Calculations on an unsupported 6-cation-layer (001) slab cleaved from ferroelectric o-HfO<sub>2</sub> (Pca21) (bulk polarization along c, 1×2 supercell, OH⁻ on the positive termination and H⁺ on the negative one, each at a coverage of 1 per 52 Å² cell) with HSE06 on r2SCAN+rVV10 geometries (remark: not checked against measurements; includes the effect of the field from its faces' net charge) yield a surface excess energy per unit area relative to the parent crystal and gaseous H<sub>2</sub>O at 0 K, averaged over both sides of 1.486 J/m2 and a relative energy (references: bulk monoclinic P21/c and free H<sub>2</sub>O, 0 K) of 477.4 meV per cation.
With one-shot HSE06 on r2SCAN+rVV10 orbitals and geometries, we obtain for an unsupported 7-cation-layer (101) slab cleaved from ferroelectric o-Hf<sub>0.5</sub>Zr<sub>0.5</sub>O<sub>2</sub> (Pca21) (polarization along the c axis, alternating Hf/Zr layers, bare surfaces) (remark: not checked against measurements; includes the effect of the field from its faces' net charge) a slab energy in excess of the bulk crystal divided by the total area of both surfaces of 1.784 J/m2 and an energy with respect to the bulk monoclinic (P21/c) phase of 651.5 meV per cation.
Calculations on an unsupported 8-cation-layer (011) slab cleaved from ferroelectric o-ZrO<sub>2</sub> (Pca21) (polar c axis, +1.5% in-plane biaxial strain, unpassivated, face labels refer to the polarization before relaxation) with r2SCAN+rVV10 (remark: not checked against measurements; the film left that phase as it relaxed, and what it became depends on the search) yield a slab excess energy over the equally strained bulk, divided by the combined area of both faces of 1.578 J/m2, an E − E<sub>bulk</sub>(monoclinic P21/c, unstrained) of 530.8 meV per cation and a vacuum level on the side the polarization points toward minus that on the opposite side of 0.01 eV.